ZnO, Pb_{Zn} defect, spin magnetic moments of 0 and 1 μB in charge states +2 and +1, respectively by r2SCAN meta-GGA (remark: such values missed their lab check) => relaxation energy (charge +2, from the geometry of charge +1) 0.65 eV, Huang Rhys factor (charge +2, from the geometry of charge +1) 15, effective phonon energy (charge +2, along the +2/+1 configuration coordinate) 38 meV, relaxation energy (charge +1, from the geometry of charge +2) 0.69 eV, Huang Rhys factor (charge +1, from the geometry of charge +2) 17, effective phonon energy (charge +1, along the +2/+1 configuration coordinate) 35 meV